DFT results

Within r2SCAN+rVV10, pilsenite (Bi4Te3) (R-3m) is found to have a mass density of 8.35 g/cm³, an energy relative to competing phases of -8 meV/atom, a cohesive energy E_c of 2.73 eV atom⁻¹ and a density of states at the Fermi level of 0.02 per eV per atom. In the lab, Bi4Te3 (R-3m) shows a density of 8.45 g/cm³ (pilsenite). DyRu2Si2 (I4/mmm) was studied in DFT-PBE, where its rigidity modulus equals 79.5 GPa and its Young's modulus (Y) equals 203 GPa. Within DFT (r2SCAN), La2Co3O2Se4 (P-4m2) is found to have a formation energy from the elements of -1.70 eV atom⁻¹. Within PBEsol+DMFT at 600 K with a fixed double counting, paramagnetic, MnOs (Pnma) (double counting: fixed, kelvin: 600) is found to have a paramagnetic DMFT band gap of 0.0 eV, a DFT+DMFT mass enhancement factor of 1.9, a coefficient of the T-linear electronic heat capacity per formula unit in DMFT of 9.8 mJ/(mol K²), a largest screened local moment along one axis from paramagnetic DMFT of 1.0 μ_B and a maximum instantaneous local moment along a single axis (DMFT) of 2.36 μ_B. LaNb4O6 (P4/mmm) was studied in DFT (r2SCAN), where its computed electronic band gap equals 0.00 eV. Ir2MnAl (R-3m) was studied in DFT (r2SCAN), where its magnetization μ_0M (r2SCAN) equals 0.00 T. Within DD-r2SCANH with spin-orbit coupling, RbBBrF3 (C2/m) is found to have a smallest vertical gap relative to the band gap E_g, both from DD-r2SCANH of 0.00 eV. Ra3Dy4O9 (R-3c) (no spin) was studied in DFT (r2SCAN), where its mass density equals 8.74 g/cm³.